{"compound": "Ba2Zn2P3", "space_group": "C2/m", "method": "r²SCAN with spin–orbit coupling", "valence-band spin-splitting energy [meV]": 0.00, "valence-band spin-splitting coefficient α [eV Å]": 0.00, "spin-splitting energy ΔE (CB) [meV]": 0.00, "CB spin-splitting coefficient α [eV Å]": 0.00}
{"compound": "Fr2KScF6", "space_group": "Fm-3m", "method": "r²SCAN with spin–orbit coupling", "valence-band spin-splitting energy [meV]": 0.00, "valence-band spin-splitting coefficient α [eV Å]": 0.00, "spin-splitting energy ΔE (CB) [meV]": 0.00, "CB spin-splitting coefficient α [eV Å]": 0.00}
{"compound": "Li7P3S11", "space_group": "P-1", "method": "r²SCAN with spin–orbit coupling", "valence-band spin-splitting energy [meV]": 0.00, "valence-band spin-splitting coefficient α [eV Å]": 0.00, "spin-splitting energy ΔE (CB) [meV]": 0.00, "CB spin-splitting coefficient α [eV Å]": 0.00}
{"compound": "C13H11N3O2", "space_group": "P-1", "method": "r²SCAN with spin–orbit coupling", "valence-band spin-splitting energy [meV]": 0.00, "valence-band spin-splitting coefficient α [eV Å]": 0.00, "spin-splitting energy ΔE (CB) [meV]": 0.00, "CB spin-splitting coefficient α [eV Å]": 0.00}
{"compound": "CsPF6", "space_group": "R-3", "method": "r²SCAN with spin–orbit coupling", "valence-band spin-splitting energy [meV]": 0.00, "valence-band spin-splitting coefficient α [eV Å]": 0.00, "spin-splitting energy ΔE (CB) [meV]": 0.00, "CB spin-splitting coefficient α [eV Å]": 0.00}
{"compound": "RbLiBaCl4", "space_group": "P2_1/m", "method": "r²SCAN with spin–orbit coupling", "valence-band spin-splitting energy [meV]": 0.00, "valence-band spin-splitting coefficient α [eV Å]": 0.00, "spin-splitting energy ΔE (CB) [meV]": 0.00, "CB spin-splitting coefficient α [eV Å]": 0.00}
{"compound": "Li3Mg5GeBi3", "space_group": "R3m", "method": "r²SCAN with spin–orbit coupling", "valence-band spin-splitting energy [meV]": 0.00, "spin-splitting energy ΔE (CB) [meV]": 0.00}
{"compound": "Li2Cd3Br8", "space_group": "C2/m", "method": "r²SCAN with spin–orbit coupling", "valence-band spin-splitting energy [meV]": 0.00, "valence-band spin-splitting coefficient α [eV Å]": 0.00, "spin-splitting energy ΔE (CB) [meV]": 0.00, "CB spin-splitting coefficient α [eV Å]": 0.00}
{"compound": "HfNb6Cl18", "space_group": "R-3", "method": "r²SCAN with spin–orbit coupling", "valence-band spin-splitting energy [meV]": 0.00, "valence-band spin-splitting coefficient α [eV Å]": 0.00, "spin-splitting energy ΔE (CB) [meV]": 0.00, "CB spin-splitting coefficient α [eV Å]": 0.00}
{"compound": "Ba3Sc2MoO9", "space_group": "P-3m1", "method": "r²SCAN with spin–orbit coupling", "valence-band spin-splitting energy [meV]": 0.00, "valence-band spin-splitting coefficient α [eV Å]": 0.00, "spin-splitting energy ΔE (CB) [meV]": 0.00, "CB spin-splitting coefficient α [eV Å]": 0.00}
{"compound": "KSbBr4", "space_group": "C2/c", "method": "r²SCAN with spin–orbit coupling", "valence-band spin-splitting energy [meV]": 0.00, "valence-band spin-splitting coefficient α [eV Å]": 0.00, "spin-splitting energy ΔE (CB) [meV]": 0.00, "CB spin-splitting coefficient α [eV Å]": 0.00}
{"compound": "LuZrF7", "space_group": "P2_1", "method": "r²SCAN with spin–orbit coupling", "valence-band spin-splitting energy [meV]": 0.00, "spin-splitting energy ΔE (CB) [meV]": 3}
{"compound": "K2Li2ThS4", "space_group": "C2/m", "method": "r²SCAN with spin–orbit coupling", "valence-band spin-splitting energy [meV]": 0.00, "valence-band spin-splitting coefficient α [eV Å]": 0.00, "spin-splitting energy ΔE (CB) [meV]": 0.00, "CB spin-splitting coefficient α [eV Å]": 0.00}
{"compound": "C14H15N5O6", "space_group": "Pc", "method": "r²SCAN with spin–orbit coupling", "valence-band spin-splitting energy [meV]": 0.00, "spin-splitting energy ΔE (CB) [meV]": 0.00}
{"compound": "AgV3O8", "space_group": "P-3m1", "method": "r²SCAN with spin–orbit coupling", "valence-band spin-splitting energy [meV]": 0.00, "valence-band spin-splitting coefficient α [eV Å]": 0.00, "spin-splitting energy ΔE (CB) [meV]": 0.00, "CB spin-splitting coefficient α [eV Å]": 0.00}
{"compound": "Ba3ThS7", "space_group": "Imm2", "method": "r²SCAN with spin–orbit coupling", "valence-band spin-splitting energy [meV]": 0.00, "spin-splitting energy ΔE (CB) [meV]": 0.00}